Computed values

1. V_O–2F complex near the Al2O3/Al0.25Ga0.75N(0001) interface, Al2O3/Al0.25Ga0.75N interface #1 (Ga-polar, (0001)), 0.8 Å on the amorphous Al2O3 side: HSE06 (remark: one site in one model; not checked against measurements) −ΔE for the capture of 2 free F atoms, with q = 0 before and after capture 9.97 eV, energy gained on binding 2 isolated fluorine atoms, Fermi level at the CBM of Al0.25Ga0.75N 9.97 eV
2. H3O⁺ acid hydrolysis of the Si-H bond in Si(SiH3)2(OH)-H in aqueous solution (Si cluster model), extra explicit H2O: 3, etchant: 1 mol/L, pathway: direct, no adduct: ωB97M-V/C-PCM//B3LYP-D4 (remark: this method missed its lab check; probably too high, as the hydronium must stay beside the bond) Gibbs energy of activation at 25 °C taken as the largest increase from the reactants or any preceding minimum 118.5 kJ/mol, common logarithm of the transition-state theory (TST) rate per bond per second in 1 molar etchant at 25 °C -8.0
3. GeSe2 (amorphous), one NH3 molecule: transition-state theory on rev-vdW-DF2 on r2SCAN+rVV10 geometries (remark: not checked against measurements; a learned potential made the glass; uncertain by an order of magnitude or more; a real film may be far more permeable; in some cells a lower path may be missing, or the top is approximate, as no saddle converged, or one of the path's saddles is unconfirmed, so the barrier may be too low) 5-cell median of log₁₀ permeability at 200 °C in the dilute limit, with permeability in mol·m/(m²·s·Pa) -18.0, 5-cell median of log₁₀ permeability at 400 °C in the dilute limit, with permeability in mol·m/(m²·s·Pa) -17.2
4. 3C-GaP, Sn_{P} center, charge 0, spin 1/2, about C1 symmetry, nucleus: P with 4 Ga at 2.34 to 2.37 Å, 3.94 Å from the atom with the most spin: PBEsol on HSE06 geometries integrated spin magnetization in the atom's Voronoi volume 0.046 electrons
5. cubic Mg3CdTe4 [P-43m, cubic], As_{Mg} center, ordered alloy: G0W0@r2SCAN + r2SCAN+rVV10 relaxation energies (remark: spin-orbit coupling matters here, and is left out; the host's gap may be too narrow; not converged with the cell's size; not checked against measurements) (+1/0) donor level above the valence band 2.04 eV, (0/−1) acceptor level above the valence band 2.44 eV
6. HfO2 [Pca21], C on O's site, on the O site with 3 Hf neighbours at a mean 2.10 Å, net spin 1 μB at charge +1 and 0 μB at charge 0, in a metastable form at charge +1: DD-r2SCAN configuration-coordinate difference ΔQ between the q = +1 and q = 0 equilibrium geometries 3.04 amu^½ Å, largest atomic displacement between the +1 and 0 charge states 0.14 Å
7. cubic ScAl [Pm-3m, cubic], W_{Sc} center: PBEsol on r2SCAN geometries (remark: not checked against measurements) defect formation energy of dissolved W, chemical potentials fixed by bulk W and bulk Sc 2.33 eV
8. H-covered AlN(0001)-2×2 with N adatoms, neutral As atom on N's site, 1.00 nm² cell: r2SCAN+rVV10 (remark: includes a rearrangement of the surface; its k-points omit Γ, so the gap may be too wide) highest occupied level of the slab (with As in the fourth atomic layer, relative to vacuum) -5.44 eV, lowest unoccupied level of the slab (with As in the fourth atomic layer, relative to vacuum) -2.01 eV, highest occupied level of the slab (with As in the sixth atomic layer, relative to vacuum) -5.71 eV, lowest unoccupied level of the slab (with As in the sixth atomic layer, relative to vacuum) -1.98 eV